DFT results

With PBE0-D3(BJ)//ωB97X-D3(BJ), we obtain for gaseous NO2 (name: nitrogen dioxide) (remark: this method's mean absolute error is over its lab check's limit) an adiabatic electron affinity (AEA) of 2.02 eV.

With PBE0-D3(BJ)//ωB97X-D3(BJ), we obtain for gaseous MgCpH (name: (cyclopentadienyl)hydridomagnesium) (remark: not checked against measurements; more diffuse functions might bind the anion more; the ion is at best metastable) an adiabatic electron affinity (AEA) of -0.08 eV and an anion VDE of 0.32 eV.

Calculations on gaseous SiF2BrI (name: bromodifluoroiodosilane) with r2SCAN-D4//ωB97X-D3(BJ) (remark: not checked against measurements) yield an adiabatic electron affinity (AEA) of 1.32 eV and an anion VDE of 2.82 eV.

With B2GP-PLYP-D3(BJ)//ωB97X-D3(BJ), we obtain for gaseous SnH3(OH) (name: trihydrido(hydroxo)tin) (remark: not checked against measurements; the ion is at best metastable) an adiabatic electron affinity (AEA) of -0.13 eV and an anion VDE of 1.28 eV.

With PBE0-D3(BJ)//ωB97X-D3(BJ), we obtain for gaseous Mo(NtBu)Me2 (name: (tert-butylimido)dimethylmolybdenum) (remark: not checked against measurements; a ground state's spin is unsure) an adiabatic electron affinity (AEA) of 0.61 eV and an anion VDE of 0.59 eV.

With B2GP-PLYP-D3(BJ)//ωB97X-D3(BJ), we obtain for gaseous Ga(OAc) (name: (acetato)gallium) (remark: not checked against measurements; more diffuse functions might bind the anion more; the ion is at best metastable) an adiabatic electron affinity (AEA) of -0.02 eV and an anion VDE of 0.15 eV.

With B2GP-PLYP-D3(BJ)//ωB97X-D3(BJ), we obtain for gaseous [LiH]2 (name: lithium hydride dimer) (remark: not checked against measurements; the ion is at best metastable) an electron affinity (adiabatic, anion rearranged) of 0.05 eV and an anion vertical detachment energy (after anion rearrangement) of 1.02 eV.

Calculations on gaseous CH3Cl (name: chloromethane) with r2SCAN-D4//ωB97X-D3(BJ) (remark: not checked against measurements) yield an AEA to a weakly bound anionic complex of fragments of 0.34 eV and a VDE of the anion (dissociated into weakly bound fragments) of 3.74 eV.